First-principles data

The reaction B-N + CH3OH → B-OCH3 + H-N of one molecule with one B-N bond in SiBCN (amorphous, 8 at% H, model formula Si28B24N54C8H10) (at one 1.46 Å bond picked for a low transition state, with the attacked B bonded to 2 N and 1 C, and the leaving N to 1 B and 2 Si at angles of 109° and 114° to the bond, at the transition state) was studied in r2SCAN+rVV10 (remark: the glass is a bond-switching model; the attacked bond doesn't fully break), where its imaginary frequency (rest of the glass fixed) equals 1211 cm^-1, its B–N distance (attacked atom to leaving atom) equals 1.62 Å, its distance from the molecule-derived O to the attacked B site equals 1.62 Å, its separation of the migrating hydrogen from the molecule-derived oxygen equals 1.21 Å and its separation between the departing nitrogen and the hydrogen being transferred equals 1.30 Å.
Within r2SCAN+rVV10, the reaction Ge-Ge + H2 → Ge-H + H-Ge of one molecule with one Ge-Ge bond in amorphous GeSe (at one 2.55 Å bond picked as typical, with the attacked Ge bonded to 2 Se and 2 Ge, and the leaving Ge to 3 Se and 1 Ge at angles of 105°, 115° and 132° to the bond, at the transition state) (remark: a learned potential made the glass; other bonds change too; a higher saddle may lie on the way) is found to have an imaginary frequency (rest of the glass fixed) of 60 cm^-1, a Ge–Ge distance between the attacked center and the leaving atom of 3.54 Å, a distance of the molecule's attacking hydrogen atom from the attacked germanium atom of 1.81 Å, a H(attacking)–H(transferred) distance of 0.90 Å and a separation between the departing germanium and the hydrogen being transferred of 1.81 Å.
The reaction Te-O + NH3 → Te-NH2 + H-O of one molecule with one Te-O bond in non-crystalline TeO2 (at one 1.99 Å bond picked as typical, with the attacked Te bonded to 4 O, and the leaving O to 2 Te at an angle of 123° to the bond, at the transition state) was studied in r2SCAN+rVV10 (remark: a learned potential made the glass; the attacked bond doesn't fully break), where its imaginary frequency (rest of the glass fixed) equals 458 cm^-1, its Te–O distance (attacked atom to leaving atom) equals 2.50 Å, its distance from the molecule-derived N to the attacked Te site equals 2.10 Å, its separation of the migrating hydrogen from the molecule-derived nitrogen equals 1.32 Å and its separation between the departing oxygen and the hydrogen being transferred equals 1.14 Å.
Within r2SCAN+rVV10, the reaction Al-O + H2 → Al-H + H-O of one molecule with one Al-O bond in non-crystalline LaAlO3 (at one 1.81 Å bond picked as typical, with the attacked Al bonded to 5 O, and the leaving O to 2 Al and 1 La at angles of 114° and 125° to the bond, at the transition state) (remark: a learned potential made the glass; other bonds change too; the attacked bond doesn't fully break) is found to have an imaginary frequency (rest of the glass fixed) of 711 cm^-1, an Al–O distance (attacked atom to leaving atom) of 1.89 Å, a distance of the molecule's attacking hydrogen atom from the attacked aluminum atom of 2.13 Å, a H(attacking)–H(transferred) distance of 1.25 Å and a separation between the departing oxygen and the hydrogen being transferred of 1.08 Å.
The reaction Si-Si + NH3 → Si-NH2 + H-Si of one molecule with one Si-Si bond in silicon-rich amorphous SiN:H network in which H makes up 13% of the atoms (Si52N56H16 cell) (at one 2.43 Å bond picked for a low transition state, with the attacked Si bonded to 3 N and 1 Si, and the leaving Si to 1 H, 2 N and 1 Si at angles of 106°, 110° and 117° to the bond, at the transition state) was studied in r2SCAN+rVV10 (remark: the glass is a bond-switching model; other bonds change too; the highest of 2 saddles; leaves out any barrier to the bond's final parting; a higher saddle may lie on the way), where its imaginary frequency (rest of the glass fixed) equals 902 cm^-1, its Si–Si distance between the attacked center and the leaving atom equals 3.16 Å, its distance from the molecule-derived N to the attacked Si site equals 3.01 Å, its separation of the migrating hydrogen from the molecule-derived nitrogen equals 1.19 Å and its separation between the departing silicon and the hydrogen being transferred equals 2.25 Å.
Within r2SCAN+rVV10, the reaction Si-N + CH3OH → Si-OCH3 + H-N of one molecule with one Si-N bond in amorphous SiOCN with 11% H (modelled as Si40O40N18C10H14) (at one 1.78 Å bond picked as typical, with the attacked Si bonded to 1 O, 2 N and 1 C, and the leaving N to 3 Si at angles of 109° and 126° to the bond, at the transition state) (remark: the glass is a bond-switching model; the attacked bond doesn't fully break; a higher saddle may lie on the way) is found to have an imaginary frequency (rest of the glass fixed) of 783 cm^-1, a Si–N distance (attacked atom to leaving atom) of 1.95 Å, a distance from the molecule-derived O to the attacked Si site of 1.91 Å, a separation of the migrating hydrogen from the molecule-derived oxygen of 1.27 Å and a separation between the departing nitrogen and the hydrogen being transferred of 1.22 Å.